Calculated properties

1. NiSi (space group Pnma), As-F pair (As on Si's site and F off-centre on a vacant Si site), MnP type structure, 96-site supercell, 2.76 Å apart, on lattice sites 3.16 Å apart, sharing 2 host neighbours, F beside 3 Ni: r2SCAN excess relaxation volume of the pair over the two separated defects combined -0.6 Å³, maximum host-atom displacement 0.13 angstrom, Bader charge on As -0.10 e, shortest arsenic-nickel distance 2.28 angstrom, off-centre shift of arsenic relative to its lattice site 0.03 angstrom, Bader charge on F -0.75 e
2. Mo (molybdenum) (space group Im-3m), pair of substitutional magnesium (replacing molybdenum) and interstitial carbon atoms, 108-site supercell, 2.24 Å apart, sharing 4 host neighbours, C beside 5 Mo: r2SCAN excess relaxation volume of the pair over the two separated defects combined 0.3 Å³, maximum host-atom displacement 0.36 angstrom, Bader charge on Mg 1.53 e, shortest magnesium-molybdenum distance 2.80 angstrom, off-centre shift of magnesium relative to its lattice site 0.04 angstrom, Bader charge on C -1.55 e